Simulation summary

α-SnO [P4/nmm], interstitial Al by DD-RSH-CAM (remark: a lower state may be missing; a charge may not be stable; a further charge may be stable; this method missed its lab check) → highest stable defect charge state 1 e
alpha-Ga<sub>2</sub>O<sub>3</sub>, Ni<sub>Ga</sub> by HSE06 (remark: a charge may not be stable; the carriers may be the host's own; a further charge may be stable; this method missed its lab check) → highest stable defect charge state 2 e
GeAsSe [Pnna], Bi<sub>Se</sub> by HSE06 (remark: not checked against measurements) → highest stable defect charge state 1 e, lowest stable charge state -1 e
luzonite Ga<sub>0.75</sub>Al<sub>0.25</sub>As, Li<sub>Al</sub>, alloy with an ordered atomic arrangement by r2SCAN with HSE06 band edges (remark: a further charge may be stable) → highest stable defect charge state -1 e, lowest stable charge state -2 e
Ga3AlP4 [P-43m], Co on Ga's site, an ordered alloy by r2SCAN with HSE06 band edges (remark: this method missed its lab check) → highest stable defect charge state 1 e
rhombohedral Bi<sub>2</sub>Te<sub>3</sub> [R-3m], Ni<sub>Bi</sub> by DD-RSH-CAM (remark: a further charge may be stable; this method missed its lab check) → highest stable defect charge state 0.00 e, lowest stable charge state -1 e
Al<sub>7</sub>BN<sub>8</sub> [Cm], C<sub>N</sub>, ordered alloy, substitution at a 2a site surrounded by 1 boron and 3 aluminum atoms, on average 1.83 Å away by r2SCAN with HSE06 band edges (remark: a further charge may be stable; this method missed its lab check) → highest stable defect charge state 5 e
monoclinic As<sub>2</sub>Se<sub>3</sub> [P2<sub>1</sub>/c], Ir<sub>As</sub>, 4e site, 3-fold Se coordination, ⟨d⟩ = 2.43 Å by r2SCAN+rVV10 with HSE06 band edges (remark: a lower state may be missing; a further charge may be stable) → highest stable defect charge state 1 e
ordered Mg<sub>0.25</sub>Zn<sub>0.75</sub>Se [P-43m], Rh<sub>Zn</sub>, alloy with an ordered atomic arrangement by r2SCAN with HSE06 band edges (remark: a charge may not be stable) → highest stable defect charge state 2 e
h-BN [P63/mmc], Li on B's site by DD-RSH-CAM (remark: a further charge may be stable) → highest stable defect charge state 1 e
ZnTe, Br<sub>Te</sub> by DD-RSH-CAM (remark: this method missed its lab check) → highest stable defect charge state 1 e, lowest stable charge state -1 e
ordered AlSb<sub>0.125</sub>As<sub>0.875</sub> [F-43m], C<sub>i</sub>, alloy with an ordered atomic arrangement by DD-RSH-CAM (remark: a lower state may be missing; this method missed its lab check) → highest stable defect charge state 1 e
rhombohedral AlLaO<sub>3</sub> [R-3c], Si<sub>i</sub> by HSE06 (remark: a further charge may be stable; a lower state may be missing; this method missed its lab check) → highest stable defect charge state 4 e, lowest stable charge state 0.00 e
BiSbTe<sub>3</sub> [P2/m], C<sub>Sb</sub>, alloy with an ordered atomic arrangement by r2SCAN+rVV10 with HSE06 band edges (remark: this method missed its lab check) → highest stable defect charge state 1 e, lowest stable charge state -1 e
rhombohedral Sb<sub>2</sub>Te<sub>3</sub> [R-3m], As<sub>i</sub> by r2SCAN+rVV10 with HSE06 band edges (remark: a lower state may be missing; a charge may not be stable; a further charge may be stable; this method missed its lab check) → highest stable defect charge state 3 e
ordered Mg<sub>0.75</sub>Cd<sub>0.25</sub>Te [P-43m], Hf<sub>Mg</sub>, alloy with an ordered atomic arrangement by HSE06 → highest stable defect charge state 2 e, lowest stable charge state -1 e
ordered Mg<sub>0.5</sub>Zn<sub>0.5</sub>Se [P-4m2], Pb<sub>Mg</sub>, alloy with an ordered atomic arrangement by HSE06 (remark: a further charge may be stable) → highest stable defect charge state 2 e, lowest stable charge state 0.00 e
GaP, Pt<sub>Ga</sub> by r2SCAN with HSE06 band edges → highest stable defect charge state 1 e
gamma-InSe, Fe<sub>i</sub> by HSE06 (remark: a lower state may be missing; a further charge may be stable; this method missed its lab check) → highest stable defect charge state 2 e, lowest stable charge state 0.00 e
ordered In<sub>0.25</sub>Al<sub>0.75</sub>As [P-43m], P<sub>Al</sub>, alloy with an ordered atomic arrangement by r2SCAN with HSE06 band edges → highest stable defect charge state 2 e
FeSi-type RuSi, Pd<sub>i</sub> by r2SCAN with HSE06 band edges (remark: a lower state may be missing; a further charge may be stable; this method missed its lab check) → highest stable defect charge state 0.00 e, lowest stable charge state -1 e
inverse spinel SnZn<sub>2</sub>O<sub>4</sub> [P4<sub>1</sub>22], Ir<sub>Sn</sub> by HSE06 → highest stable defect charge state 2 e, lowest stable charge state -1 e
ordered Hf<sub>0.5</sub>Zr<sub>0.5</sub>O<sub>2</sub> [P2<sub>1</sub>], Cr<sub>i</sub>, alloy with an ordered atomic arrangement by HSE06 (remark: a lower state may be missing; a further charge may be stable; this method missed its lab check) → highest stable defect charge state 5 e, lowest stable charge state -2 e
zinc-blende ZnS [F-43m], Au<sub>Zn</sub> by r2SCAN with HSE06 band edges (remark: this method missed its lab check) → highest stable defect charge state 1 e, lowest stable charge state -1 e
paraguanajuatite (Bi<sub>2</sub>Se<sub>3</sub>), Zn<sub>Bi</sub> by DD-RSH-CAM (remark: this method missed its lab check) → highest stable defect charge state 0.00 e, lowest stable charge state -1 e
ordered Mg<sub>0.5</sub>Zn<sub>0.5</sub>O [Pmc2<sub>1</sub>], Na<sub>Zn</sub>, alloy with an ordered atomic arrangement by r2SCAN with HSE06 band edges (remark: a further charge may be stable; this method missed its lab check) → highest stable defect charge state 0.00 e, lowest stable charge state -1 e
1T-HfS<sub>2</sub> [P-3m1], Mn<sub>Hf</sub> by r2SCAN+rVV10 with HSE06 band edges (remark: a further charge may be stable; this method missed its lab check) → highest stable defect charge state 0.00 e, lowest stable charge state -1 e
GaN, Zn<sub>Ga</sub> by DD-RSH-CAM (remark: a further charge may be stable; this method missed its lab check) → highest stable defect charge state 1 e
cubic BP, Rh<sub>B</sub> by DD-RSH-CAM (remark: a charge may not be stable) → highest stable defect charge state 2 e
rhombohedral YOF [R-3m], Se<sub>O</sub> by r2SCAN with HSE06 band edges (remark: a further charge may be stable) → highest stable defect charge state 6 e
galena (PbS) [Fm-3m], Cu on Pb's site by HSE06 (remark: this method missed its lab check) → highest stable defect charge state 0.00 e, lowest stable charge state -1 e
ordered GeSe<sub>0.25</sub>S<sub>0.75</sub> [P-1], Bi<sub>Se</sub>, alloy with an ordered atomic arrangement by DD-RSH-CAM (remark: this method missed its lab check) → highest stable defect charge state 1 e, lowest stable charge state -1 e